First-principles data

Q: What does PET-OMat-S (machine-learned potential) give for tetragonal PdPb₂ (I4/mcm, tetragonal) (+1% biaxial strain in the (001) plane)?
A: The strain energy per atom is 1.170 meV atom⁻¹ and the average in-plane stress (σ_xx + σ_yy)/2 (tensile > 0) is 0.691 GPa.

Task: estimate the DFT-HSE06 result for orthorhombic ordered Hf₀.₂₅Zr₀.₅Ti₀.₂₅O₂ (Cmmm, orthorhombic).
Answer: computed minimum direct energy gap 4.156 eV